According to r2SCAN+rVV10, the short-circuited W(110)/Pca2_1-Hf0.5Zr0.5O2(001)/W(110) heterostructure (8 cation planes thick, ordered alloy, bcc W strained to fit the film, abrupt single-domain model, polarization counted from cubic fluorite, with 1 O removed for each outermost cation at its top interface, polarized away from the top interface) (remark: not checked against measurements) has an n-type Schottky barrier shift at the top interface with respect to the stoichiometric case of -0.12 eV. According to RPBE on r2SCAN+rVV10 geometries, the short-circuited Mo(110)/Pca2_1-Hf0.5Zr0.5O2(001)/Mo(110) heterostructure (t = 8 cation layers, ordered alloy, bcc Mo strained to film, monodomain, abrupt interfaces, P = 0 for cubic fluorite, +1/2 O per outermost cation at top interface, P down (away from top)) (remark: not checked against measurements) has an n-type Schottky barrier shift at the top interface with respect to the stoichiometric case of -0.20 eV. According to RPBE on r2SCAN+rVV10 geometries, the short-circuited Ru(0001)/Pca2_1-Hf0.5Zr0.5O2(111)/Ru(0001) heterostructure (6 cation monolayers, chemically ordered, hcp Ru epitaxially strained to the film, sharp interfaces, monodomain, P referenced to Fm-3m fluorite, 1/2 ML O added at the top interface (1 ML = one per outermost cation), P pointing up) (remark: not checked against measurements) has an n-type Schottky barrier shift at the top interface with respect to the stoichiometric case of 0.38 eV.